First-principles data

Q: What does r2SCAN ΔSCF on r2SCAN+rVV10 geometries give for a C atom (in C5H7O2; bonded to O and 2 C; one of 2 alike) of reacted acetylacetone (enol) (split into C5H7O2 (on Ga) and H (on N)) on pristine GaN (10-10) facet (coverage 1.01 × 10¹⁴ cm⁻²) (remark: not checked against measurements; other products may be lower; less sure, as electrons probably drifted into a level that the hole pulls down)?
A: The C 1s BE shift vs. C bound to O and 2 C in Hacac vapor, r(C–O) 1.25 Å, r(C–C) 1.43–1.50 Å is -0.95 eV and the final-state (screening) part of the C 1s shift (relative to C bonded to O and 2 C in gaseous Hacac, C-O 1.25 Å, C-C 1.43 to 1.50 Å) is -1.74 eV.